Computed values

RbLaF<sub>4</sub> (No. 123) by r2SCAN => formation energy -4.0 eV per atom
BaSrZn<sub>2</sub>SiGa (No. 156), in the unit cell of BaSrZn<sub>2</sub>SiSn by r2SCAN+SOC => density of states within about 0.2 eV of the Fermi level 0.629 states/eV per atom
Zr<sub>2</sub>C (No. 164) by r2SCAN+SOC => density of states within about 0.2 eV of the Fermi level 0.605 states/eV per atom
BaTaO<sub>3</sub> (No. 65), in the unit cell of SrTaO<sub>3</sub> by r2SCAN+rVV10 => computed band gap 0.0 eV
Cd<sub>2</sub>Zn<sub>3</sub>S<sub>3</sub>Se<sub>2</sub> (No. 160) by Hartree-Fock => volume 25 Å³ per atom
ZrNi<sub>2</sub>P<sub>2</sub> (No. 139), (100)-plane biaxial strain: +1%, cell clamped out of plane by HSE06 => computed band gap 0.0 eV
MgCu2GeSe4 (I-42m), +3% uniaxial strain along [001] by HSE06 => computed band gap 1.2 eV
CoMoN2 (P63/mmc) by SevenNet-0 (machine-learned potential) (remark: without LO-TO splitting) => highest zone-center phonon 669 cm⁻¹
TiNb<sub>2</sub>C<sub>2</sub> (No. 166) by r2SCAN+D3(BJ)+SOC => volume 12 Å³ per atom
Cs2KWF6 (Fm-3m) by PBEsol (remark: without LO-TO splitting) => highest zone-center phonon 531 cm⁻¹
H (Pa-3), at 2 GPa by PET-OMAD-S+D3(BJ) (machine-learned potential) => volume 7 Å³ per atom
Cd<sub>4</sub>Hg<sub>2</sub>Se<sub>2</sub>Te<sub>3</sub>S (No. 5) by HSE06 => density 6.252 g/cm³, mean distance to the nearest neighbour 2.670 Å, lattice constant a 6.329 Å, lattice constant b 18.88 Å, lattice constant c 6.330 Å, β of the conventional cell 90.16 °
Mg2Cd2STe3 (Cm), -1.2% biaxial strain in the (001) plane by r2SCAN => energy relative to the unstrained cell 1.540 meV/atom, mean in-plane stress, positive in tension -0.654 GPa
Na<sub>2</sub>TlInBr<sub>4</sub> (No. 10), under uniaxial strain of -3% in the [100] direction by N12 => energy relative to the unstrained cell 1.728 meV/atom, uniaxial stress, positive in tension -0.488 GPa
LaAgPt<sub>2</sub>Zn<sub>2</sub> (No. 66) by PBEsol => bulk modulus 135 GPa
Na<sub>2</sub>ZnSiS<sub>2</sub>Se<sub>2</sub> (No. 42) by HSE06 => computed band gap 2.1 eV
SnZnS<sub>2</sub> (No. 166) by HSE06 => formation energy -0.4 eV per atom
SnPb4Si3 (Amm2) by MACE-MPA-0 (machine-learned potential) => volume 32 Å³ per atom
Fr<sub>2</sub>WOCl<sub>5</sub> (No. 107), (001) biaxial strain, ε = +1% by r2SCAN => lattice constant a 7.321 Å, density 4.777 g/cm³, mean distance to the nearest neighbour 2.545 Å
Ti<sub>3</sub>SO<sub>5</sub> (No. 157) by r2SCAN+D3(BJ) => volume 14 Å³ per atom
HfTiGe<sub>2</sub>O<sub>8</sub> (No. 8) by r2SCAN => volume 12 Å³ per atom
CaPdTe (F-43m) by HSE06 => volume 25 Å³ per atom
Ta<sub>3</sub>Nb<sub>3</sub>Pt<sub>2</sub> (No. 25) by LDA => density of states within about 0.2 eV of the Fermi level 1.176 states/eV per atom
Nb2Ru (I4/mmm) by PBEsol => formation energy -0.2 eV per atom